When SrSiO3 (C2/c) is measured, the formation enthalpy is -371.2 kcal/mol (single crystal, 298 K). We ran DFT (r2SCAN) on δ′-strontium metasilicate [P2_1/c] and found that its E_form is -3.25 eV/atom.
When Mg3Ag6Ga [P4mm] is calculated with DFT (r2SCAN), the E_form is -0.11 eV/atom.
When Ti(CO3)2 (titanium(IV) carbonate) [P2_1/c] is calculated with r2SCANh, the E_form is -1.99 eV/atom.
We ran hybrid DFT (HSE06) on NdPa2O6 [Immm] and found that its E_form is -3.79 eV/atom.
When HfMn3 [P3m1] (nonmagnetic calculation) is calculated with DFT (r2SCAN), the E_form is 0.23 eV/atom.
When Zn3(PO4)2 (phase not stated) is measured, the formation enthalpy is -2892 kJ/mol (298 K). We ran DFT (r2SCAN) on β-trizinc bis(orthophosphate) [P2_1/c] and found that its E_form is -2.12 eV/atom.
When BaZnBe2O4 [P-62c] is calculated with DFT (r2SCAN), the E_form is -2.58 eV/atom.
When ZrVGe [I4/mmm] is calculated with r2SCAN+rVV10, the E_form is -0.77 eV/atom.
We ran DFT (r2SCAN) on La2NiO4 [I4/mmm] (no spin) and found that its E_form is -2.88 eV/atom.
When NaZrNi [Cmcm] is calculated with DFT (r2SCAN), the E_form is -0.10 eV/atom.
We ran r2SCAN+rVV10 on HgCd3Te4 [I-42m] and found that its E_form is -0.42 eV/atom.
When Sr4Ca3Co4Sn(PO4)8 [P1] is calculated with r2SCAN+U, the E_form is -2.72 eV/atom.
When AgBiW2O8 (silver bismuth tungstate) [C2/m] is calculated with DFT (r2SCAN), the E_form is -1.89 eV/atom.
We ran r2SCAN+U on Sr15HgCo8Nb8O48 [I-4] and found that its E_form is -2.71 eV/atom.
We ran hybrid DFT (HSE06) on Y3Cu4W8SbO32 [C2] (nonmagnetic calculation) and found that its E_form is -2.14 eV/atom.
When BaAl2Se4 [Cccm] is calculated with DFT (r2SCAN), the E_form is -1.53 eV/atom.
We ran r2SCAN+rVV10 on Ti10Ga3Sb3 [P-62m] and found that its E_form is -0.56 eV/atom.
When ordered NiGe0.5Si0.5 [P2_1/m] is calculated with DFT (r2SCAN), the E_form is -0.36 eV/atom.
When YZn3P3 [Cmcm] (nonmagnetic calculation) is calculated with DFT (r2SCAN), the E_form is -0.75 eV/atom.
We ran DFT (r2SCAN) on LiAcN [P4/nmm] and found that its E_form is -0.89 eV/atom.
When ordered Zr0.5Ti0.5Zn [P4/mmm] is calculated with DFT (r2SCAN), the E_form is -0.27 eV/atom.
When CaMg4Zn [Pmma] is calculated with DFT (r2SCAN), the E_form is -0.10 eV/atom.
We ran r2SCAN+rVV10 on Ba2BiInS5 [Cmc2_1] and found that its E_form is -1.52 eV/atom.
When Hf2SiAsTe2 [P-4m2] is calculated with r2SCAN+rVV10, the E_form is -0.85 eV/atom.